| formula | space group | case | method | lowest optical phonon frequency at Γ (imaginary shown as negative) [1/cm] |
|---|---|---|---|---|
| Mo2PtNi | I4/mmm | - | PET-OMat-S (machine-learned potential) | 125.8 |
| YScHf | I4mm, #107 | - | SevenNet-l3i5 (machine-learned potential) | 75.19 |
| In₆LuScO₂ | Fm3̄m, #225 | constrained to the Y₆LuScO₂ lattice | r²SCAN | -153.8 |
| α-lead dioxide | Pbcn, #60 | +0.5% [100] uniaxial strain | PBEsol | 77.42 |
| AgRbBi2S4 | C2 | - | r²SCAN | -45.14 |
| Cd4Hg2Se2TeS3 | C2 | - | PBEsol | 19.97 |
| Zn₂GeTe₄ | I4̄, #82 | - | r²SCAN | 57.64 |
| L12 Pt3Ni | Pm-3m | - | PBEsol | 123.6 |